DFT results

According to DFT-r2SCAN, a neutral silicon antisite on the hafnium site (Si_Hf) (site 1 of 2) in ZrHf2Si3N8 (space group P1) (vs. pure elements, 28 atoms/cell) (remark: doubtful: it includes the strain energy of another functional's geometry) has a defect formation enthalpy ΔHf of 2.56 eV.
At the PET-OMat-S (machine-learned potential) level, ordered CdTe0.25Se0.75 (space group Pm-3m) (remark: doubtful: the cell and its end members may not have kept one structure) shows an energy of mixing ΔE_mix (reference states: CdTe and CdSe, both in space group Fm-3m) of 26.61 meV atom⁻¹.
According to PBEsol+D3, a (010) slab of LiB2C4 (space group Amm2) (11.8 Å thick) has a near-Fermi-level density of states (DOS, window half-width ≈ 0.2 eV) of 0.432 states/eV per atom.
At the DFT-PBEsol level, a (100) slab of Ni3Fe2 (space group C2/m) (7.2 Å thick) shows a work function φ of 4.21 eV.
At the PBE+D3 level, ordered GaSb0.75P0.25 (space group P-43m) shows a volume of 27.3 Å^3/atom.
At the DFT-r2SCAN level, copper at the magnesium position (Cu_Mg) in perovskite potassium magnesium fluoride (dopant: Cu, 12.5%) shows a M_tot per cell of 1 μ_B and a largest single-site spin moment (m_max) of 0.796 μ_B.
According to DFT-PBEsol, P substituting for As in B2AlAsSb2 (space group P3m1) (1 in 4) has an energy of substitution of -0.57 eV.
At the DFT-HSE06 level, a 2D sheet of Ge2CrMoTe6 shows an E_vac − E_VBM of 5.46 eV.